Simulation summary

Compound; Symmetry; Case; Method; Computed smallest valence-to-conduction band gap at the same k-point [eV]
Al3P2As; P-4m2, #115; at 4 GPa; DD-RSH-CAM; 2.130